Within hybrid DFT (HSE06), Cu as an interstitial at the interface of Al0.5Ga0.5As on GaAs(001) (1.56×10¹⁴ per cm²) is found to have an energy of an interstitial in bulk GaAs relative to the main interface site of 0.21 eV, a ΔE (interface interstitial minus main interface site) of 0.00 eV and an energy of an interstitial in bulk Al₀.₅Ga₀.₅As relative to the main interface site of -0.01 eV. TiSi(001)/Si(111) interface with Sn substituted for Si (1.95×10¹⁴ per cm²) was studied in DFT (r2SCAN) (remark: the contact is strongly strained; an idealized interface; this method failed its lab check), where its total energy with the impurity replacing Si in the interior of Si minus that with it at the main interface site equals 0.48 eV, its E(Si site, 6th atomic layer of Si) − E(main interface site) equals 0.46 eV, its energy at the substitutional site in the third Si atomic layer relative to the main interface site equals 0.41 eV, its E(Si site, 2nd atomic layer of Si) − E(main interface site) equals 0.29 eV, its relative energy when substituting for Si in the first Si atomic layer (main interface site = 0) equals 0.00 eV and its energy for Si-site substitution in the TiSi interior with respect to the main interfacial site equals 1.06 eV. Within hybrid DFT (HSE06), NiGe(010)/Ge(001) interface with Si substituted for Ge (1.55×10¹⁴ per cm²) (remark: an idealized interface; the same calculation in r2SCAN failed its lab check) is found to have a total energy with the impurity replacing Ge in the interior of Ge minus that with it at the main interface site of 0.35 eV, an energy at the substitutional site in the third Ge atomic layer relative to the main interface site of 0.36 eV, a site energy when replacing germanium in the second atomic layer of NiGe, with the main interface site taken as zero of -0.01 eV, a relative energy ΔE at the substitutional Ge site in the third atomic layer of NiGe (main interface site taken as zero) of 0.00 eV and an energy for Ge-site substitution in the NiGe interior with respect to the main interfacial site of -0.01 eV. NiSi(010)/Si(001) interface with Ga substituted for Si (1.69×10¹⁴ per cm²) was studied in hybrid DFT (HSE06) (remark: an idealized interface; the same calculation in r2SCAN failed its lab check), where its total energy with the impurity replacing Si in the interior of Si minus that with it at the main interface site equals 1.23 eV, its energy at the substitutional site in the third Si atomic layer relative to the main interface site equals 0.74 eV, its site energy when replacing silicon in the second atomic layer of NiSi, with the main interface site taken as zero equals 0.00 eV, its relative energy ΔE at the substitutional Si site in the third atomic layer of NiSi (main interface site taken as zero) equals 0.08 eV and its energy for Si-site substitution in the NiSi interior with respect to the main interfacial site equals 0.23 eV.